We ran LC-ωPBE-D3(BJ)/SMD//B3LYP-D4 on Ge–S bond cleavage in GeH2(OH)-SGeH3 (a cluster model of GeS2) by OH⁻ in aqueous solution (3 added explicit waters, c(etchant) = 1 mol/L, along the associative path) (remark: this method missed its lab check; no saddle was found, so a constrained structure stands in for it) and found that its ΔG‡(TS2) with respect to the separated reactants for Ge–S bond scission at 25 °C is 50.6 kJ mol⁻¹.
When an O atom (bonded to 4 In; 2.83 Å from the defect) (the lower in coupling of 2 such) at an O vacancy holding one H (charge +1; as H on metal; the missing O was bonded to 4 In; nearest metals In at 1.9 Å, In at 2.2 Å, In at 2.3 Å, In at 2.5 Å and In at 3.7 Å) in amorphous In2O3 is calculated with r²SCAN (remark: such values missed their lab check; a learned potential made the glass), the ¹⁷O quadrupole coupling C_Q (eQV_zz/h) is 1.94 MHz and the electric-field-gradient (EFG) asymmetry η is 0.62.
When gaseous Hf(SiMe3)(OMe)3 (name: trimethoxo(trimethylsilyl)hafnium) is calculated with ωB97X-D3(BJ), the energy of zero-point vibrations is 6.423 eV.
We ran r2SCAN with semicore states on a Zn atom (bonded to 5 O at 1.97 to 2.10 Å) in amorphous InGaZnO4 (cooled at 270 K/ps) (defect-free, quenched sample 4) (remark: such values missed their lab check; a learned potential made the glass) and found that its ⁶⁷Zn NMR quadrupolar coupling parameter C_Q is -6.6 MHz.
We ran RPBE//r2SCAN+rVV10 on the reaction S (adatom) + Sb (top layer) → S (top layer) + Sb (adatom) (incorporation of an adatom) on clean Si(001)-(2×1) with its surface layer replaced by Sb (2.36 nm² slab cell) (remark: not checked against measurements) and found that its incorporation energy (negative if favorable) is 0.14 eV.
We ran CCSD(T)//ωB97X-D3(BJ) on the gas-phase dissociative ionization e⁻ + SiMe2(nPr) → SiMe2⁺ + nPr + 2 e⁻ (remark: not checked against measurements) and found that its 0 K thermochemical limit for the reaction is 10.36 eV.
When Ga on Si's site next to interstitial C in diamond cubic Si (Fd-3m) (net spin 0 μB at charge +1 and 1 μB at charge 0, in a metastable form at charge 0) is calculated with r²SCAN (remark: it has rearranged away from the named sites; one vibration describes it poorly; from an extrapolated curve; such values missed their lab check), the Huang–Rhys factor for lattice relaxation after the charge-state change +1 → 0, evaluated in charge state 0 is 36.
When C (Fd-3m, cubic) (fully relaxed (111)[1-10] shear deformation) is calculated with r²SCAN, the strain energy at 21% shear strain is 380.2 meV atom⁻¹, the strain energy at 24.5% shear strain is 503.3 meV atom⁻¹, the strain energy at 28% shear strain is 635.7 meV atom⁻¹, the strain energy at 29% shear strain is 675.7 meV atom⁻¹, the strain energy at 29.8% shear strain is 705.4 meV atom⁻¹ and the strain energy at 30.6% shear strain is 740.5 meV atom⁻¹.